Crystal	Space group	System	Functional	Remark	E_form [eV atom⁻¹]
ordered Zn₀.₄Cd₀.₂Hg₀.₄Se₀.₄Te₀.₆	P1	ordered, space group P1, 59% unlike pairs	PBEsol+D3	doubtful: it includes the strain energy of another functional's geometry	-0.24
MgZn₂WN₄	I4̄2m	-	WC	-	-0.73
SiSb₄S₇	P3̄m1	-	DFT-HSE06	doubtful: it includes the strain energy of another functional's geometry	-0.09
Pb₂Bi₂S₃Po₂	P3̄m1	-	r2SCAN+rVV10	-	-0.48